First-principles data

Compound; Space group; System; Method; Remark; Result
reaction Ir(acac)3(g) + 9/2 CH3CH(CH3)OH(g) → Ir(s) + 9/2 CH3C(CH3)O(g) + 6 CH3CHO(g) + 3/2 C2H4(g); -; acac: acetylacetonate; RPBE//rev-vdW-DF2; this method missed its lab check, putting depositions too far uphill; "ΔE_elec of reaction 2.30 eV; Δ_rG at 200 °C, p_i = 1 bar for every gas -4.45 eV; Δ_rG at 300 °C, p_i = 1 bar for every gas -5.68 eV; Δ_rG at 400 °C, p_i = 1 bar for every gas -6.90 eV"
adsorbed platinum cluster of 3 atoms on the clean Ta-terminated θ-TaN(0001) surface; -; putative global minimum, unreacted with the surface; r2SCAN+rVV10; "this method missed its lab check; the program warned about an electronic state; the slab's magnetism may be an artefact"; "energy released per atom when isolated adatoms aggregate into the cluster (positive if exothermic) -0.01 eV; adatom detachment energy (one atom, final state an isolated adatom) 0.08 eV; per-atom energy with the bulk metal as zero -1.38 eV; binding energy per atom relative to free atoms (positive = bound) 7.49 eV"
corundum (aluminum(III) oxide); -; hydrogen interstitial neighboring germanium substituting for aluminum, charge -2, C3 symmetry, local vibrational mode: the highest of 2, mainly a stretch of Ge-H; r2SCAN meta-GGA; -; "kinetic energy distribution (KED) fraction for the H atom in the defect 0.99; angle between the c axis and the displacement of the defect H atom 0 deg"
amorphous SiO2 slab bearing 4.1 OH per square nanometer of surface; -; "band of the O-H stretch of hydrogen-bonded OH bonded to Si (the 2nd highest in wavenumber of 3 such; one mode per cell) at the reacting site before the step O-H* + SiMe3Cl → O-SiMe3* + HCl, in-plane cell area of 1.5 nm²"; r2SCAN+rVV10; one small patch, and a learned potential made the glass; "average length of the bonds undergoing the stretching vibration 0.972 angstrom; bond-projected interatomic force constant in Cartesian coordinates 44.3 eV/Å²; H···O hydrogen-bond length 1.89 angstrom"
InMe3 adsorbed on bare α-MoO3(010); -; coverage 0.77 per nm², reacted: split into InC2H6 (on O) and CH3 (on O), 1 In-C bond opened; rev-vdW-DF2//r2SCAN+rVV10; "not checked against measurements; electrons probably enter the slab's conduction band, so it's sensitive to the cell and method; other products may be lower"; energy of reactive adsorption from the gas phase, negative for exothermic adsorption -1.92 eV
CH3/Si(111) at 1 ML coverage (one CH3 on every topmost Si); -; etch step (*Si)3Si(CH3) + HF(g) → (*Si)2SiF(CH3) + *SiH (HF breaking the Si-Si back bond), simulation cell of 1.15 nm²; transition-state theory on HSE06-D3(BJ)//r2SCAN+rVV10 with a CCSD(T) cluster correction; "r2SCAN+rVV10 missed its lab check on barriers; a lower path may exist"; "log10 of the rate of passage through the TS in s⁻¹ per free site from the gas-phase reactant at 1 Torr and 25 °C -39.6; log10 of the rate of passage through the TS in s⁻¹ per free site from the gas-phase reactant at 1 Torr and 250 °C -21.4; log10 of the rate of passage through the TS in s⁻¹ per free site from the gas-phase reactant at 1 Torr and 600 °C -11.6"
the gas-phase reaction Hf(CH3)2Cp2 + Si(NH2)4 → Hf(CH3)(NH2)Cp2 + Si(CH3)(NH2)3; -; "second reactant: a molecular model of an amino group; surface modeled: silicon nitride"; r2SCAN-D4//ωB97X-D3(BJ); not checked against measurements; enthalpy change of the reaction at 298 K -37.0 kJ mol⁻¹
single Pd adatom on suspended graphene containing a H-passivated divacancy, one H on each of its 4 edge atoms; -; -; RPBE on r2SCAN+rVV10 geometries; the same calculation in r2SCAN+rVV10 missed its lab check; "binding energy at the most stable site, relative to the free atom (positive = bound) 1.06 eV; saddle-point energy for passing through, measured from the free-atom limit 0.39 eV; energy of the most strongly bound site measured from the adatom state on the pristine sheet -0.41 eV; energy at the top of the pass-through path measured from the adatom state on the pristine monolayer 1.05 eV"
Σ9 (221)[1-10] symmetric tilt grain boundary in rock-salt MgO; -; -; r2SCAN meta-GGA; -; radius of the largest empty sphere, measured to the nearest atom center 1.98 angstrom
V_O–N complex near the a-Al2O3/a-InGaZnO4 interface; -; 0.2 Å deep in a-InGaZnO4, measured from interface 1; HISS; "one site in one model; a lower structure may be missing; includes a wider rearrangement of the stack; not checked against measurements"; "energy gain on capture of a free N atom (positive if bound) without change of the charge state +2 2.86 eV; E_b(N) at E_F = E_V of a-InGaZnO4 (vs. free N atom, E_b > 0 means bound) 7.29 eV; dissociation energy for release of a free N atom, E_F at midgap of a-InGaZnO4 3.73 eV"
the reaction cyclo[CCHCH(O)CHCHCH]* → cyclo[CCCH(O)CHCHCH]* + H* on Mo(110); -; -; r2SCAN+rVV10//rev-vdW-DF2; the same calculation in rev-vdW-DF2 missed its lab check; forward activation barrier from the adsorbed reactant 1.14 eV
aqueous [BiF(H2O)7]²⁺; -; dodecahedral, singlet; B3LYP-D4/C-PCM with 12 explicit outer waters; -; "mean Bi–F bond distance 2.307 angstrom; average Bi–O distance to the coordinated water molecules 2.556 angstrom; no. of H-bonds donated to outer H₂O 13; number of hydrogen bonds donated to the solute by outer-shell water molecules 5"
EtCpH adsorbed on Co/Si-terminated CoSi2(110); -; EtCpH: 1-ethylcyclopentadiene; optB88-vdW//rev-vdW-DF2; the same calculation in rev-vdW-DF2 missed its lab check on binding energies; "harmonic-oscillator adsorption free energy at 10 Pa, 200 °C -0.07 eV; harmonic-oscillator adsorption free energy at 10 Pa, 300 °C 0.25 eV; harmonic-oscillator adsorption free energy at 10 Pa, 400 °C 0.58 eV"
TiN(100) (clean surface); -; C atom (bonded to O and 2 C) of intact adsorbed hexafluoroacetylacetone (enol), surface coverage 0.86 nm⁻²; PBEsol ΔSCF on r2SCAN+rVV10 geometries; "its lab check passed, but had no case like this; at best metastable, as a reacted form is lower"; C 1s core-electron binding energy (CEBE) from E_F on a scale anchored to one measured line 286.29 eV
amorphous InGaZnO4; -; "In atom (bonded to 5 O; 2.71 Å from the defect) at interstitial H (charge -1; as H on metal; nearest metals Ga at 1.6 Å, In at 2.1 Å, In at 2.7 Å, Zn at 3.3 Å and In at 3.4 Å)"; r2SCAN meta-GGA; "such values missed their lab check, which had only other elements; a learned potential made the glass; usually not the lowest form at this charge"; "quadrupole coupling constant C_Q of ¹¹⁵In 403 MHz; quadrupole asymmetry parameter η 0.47"
copper (Cu); Fm-3m; sulfur on a lattice site; PBEsol + defect scattering theory; -; specific residual resistivity (dilute limit) 9.09 μΩ cm per at.%